Simulation summary

crystal	space group	functional	splitting between the top valence band and the next same-spin band [eV]
FrCmTe2	R-3m	r2SCAN+rVV10	0.00
MgNiO2	I41/amd	r2SCAN+U	0.00
Na<sub>3</sub>Tl<sub>2</sub>NiO<sub>6</sub>	C2/m	r2SCAN+U	0.31
wurtzite-stannite Cu<sub>2</sub>MnSiSe<sub>4</sub>	-	r2SCAN	0.05
MnTcO4Cl	C2/m	r2SCAN+U	0.03
CuS2O7	P-1	r2SCAN	0.01
Li<sub>4</sub>CoTiO<sub>6</sub>	C2	r2SCAN+U	0.14
Rb<sub>2</sub>PbMnCl<sub>6</sub>	Fm-3m	r2SCAN+U+rVV10	0.35